Calculated properties

[LDA on r2SCAN geometries] GaN in P63mc, slip by 1/3[-12-10] on (10-10), between atomic planes 1.82 Å apart, under 2% tensile biaxial strain in the plane (remark: not checked against measurements): unstable SFE with out-of-plane relaxation only = 2636 mJ/m²
[DD-r2SCAN] monoclinic HfO2, hydrogen interstitial complexed with tungsten replacing hafnium, most favourable atomic arrangement for each defect charge (remark: the supercell may bias an open shell's anisotropy; not checked against measurements): dE_f/dε for biaxial strain in the (001) plane, tension positive, q = 0 = -17 meV/%, formation energy change per unit tensile strain under [100] uniaxial stress, defect charge 0 = 17 meV/%
[ωB97M-V/C-PCM//B3LYP-D4] NH2OH-induced Si-O bond rupture in the Si(OH)2F-OSiH3 cluster model of SiO2 in aqueous media with the reagent's O as the donor atom, associative pathway, 3 additional explicit waters, etchant concentration 1 mol/L (remark: this method missed its lab check): ΔG of the reactant complex vs. separated reactants (25 °C) = 24.1 kJ/mol, G(TS1) − G(separated reactants) for Si–O formation at 25 °C = 42.0 kJ/mol, free-energy difference at 25 °C (first intermediate, an adduct, minus separated reactants) = 22.4 kJ/mol, Gibbs free energy change from the isolated reactants to the second transition state (hydrogen transfer) at 25 °C = 77.7 kJ/mol, relative free energy at 25 °C of the adduct formed as the second intermediate, with the sum of the isolated reactants set to zero = 72.1 kJ/mol, Gibbs energy ΔG of the Si–O bond-breaking transition state TS3 at 25 °C referenced to infinitely separated reactants = 77.1 kJ/mol
[r2SCAN with HSE06 band edges] cubic BAs, carbon replacing boron, growth conditions chosen to minimise the dopant's formation energy, chemical potentials of 0 eV (C) and -0.24 eV (B) referenced to the elements (remark: not checked against measurements): formation energy (charge +1, Fermi level at VBM) = 1.65 eV, formation energy (charge 0, Fermi level at VBM) = 3.12 eV, formation energy (E_F = E_g/2) = 2.56 eV